First-principles data

Crystal  Symmetry  Theory  Result
tetragonal Rh₂SrGe₂  No. 139  DFT-PBE  enthalpy of formation -0.78 eV atom⁻¹
HfO2: monoclinic HfO2 with 1 F and 2 H added, and 1 O removed, in charge state +1, structure 8072a8  -  DFT-r2SCAN  energy relative to the starting structure -1.41 eV